{"formula": "chromium nitride (Cr3N2)", "sg": "R-3c", "case": "(0001) surface, 7.1 Å thin film", "xc": "vdW-DF-C09", "mean density of states in a window of roughly ±0.2 eV centred on E_F [states/eV per atom]": 0.939}
{"formula": "titanium telluride (Ti5Te4)", "sg": "I4/m", "xc": "r²SCAN", "mean density of states in a window of roughly ±0.4 eV centred on E_F [states/eV per atom]": 0.852}